* TiSi (Pnma, No. 62), Cu_i migration, axes b < c < a: optB86b-vdW on r2SCAN geometries (remark: not checked against measurements) migration barrier (along [010]) 2.06 eV, migration barrier (in all three dimensions) 2.42 eV, solution energy at the highest saddle (against bulk Cu) 4.61 eV
* amorphous In2O3, In atom (neighbours O at 2.16, 2.20, 2.20, 2.20 and 2.21 Å; H at 1.90 Å; nearest metal In at 3.10 Å; 1.9 Å from the defect) at an O vacancy holding one H (charge +1; as H on metal; the missing O was bonded to 4 In; nearest metals In at 2.0 Å, In at 2.1 Å, In at 2.2 Å, In at 2.9 Å and In at 3.5 Å): HSE06 ΔSCF on r2SCAN geometries (remark: not checked against measurements; a learned potential made the glass; without the cell's charged background, about 0.2 eV higher per unit of positive charge) core-level In 3d binding-energy shift (relative to its element's mean in the defect-free film) 0.11 eV